## bare Mo(110) versus amorphous Si3N4 with 4.3 NH2 and 4.3 NH per nm², initial uptake of bis(acetylacetonato)dioxomolybdenum after the inhibitor acetylacetone (enol) (100 Pa; a full layer wherever it stays), precursor at 10 Pa
transition-state theory on rev-vdW-DF2//r2SCAN+rVV10 (no better than guessing on published processes) results
remark: this method missed its lab check on sticking probabilities; first steps on ideal surfaces, not a film's selectivity; one patch of a glass that a learned potential made; the limits are for a further step that takes 1 s or no time; the slab has a lower form; this approach missed its lab check on selectivity; uptake on Mo(110) is rough; uptake on Si3N4 may be too low
lower bound on the uptake rate on Mo(110) relative to that on Si3N4 at 150 °C, as log10: -17.0
lower bound on the uptake rate on Mo(110) relative to that on Si3N4 at 250 °C, as log10: -16.7
lower bound on the uptake rate on Mo(110) relative to that on Si3N4 at 350 °C, as log10: -15.6
upper bound on log10 of the uptake-rate ratio, Mo(110) to Si3N4, at 150 °C: -11.2
upper bound on log10 of the uptake-rate ratio, Mo(110) to Si3N4, at 250 °C: -9.0
upper bound on log10 of the uptake-rate ratio, Mo(110) to Si3N4, at 350 °C: -7.5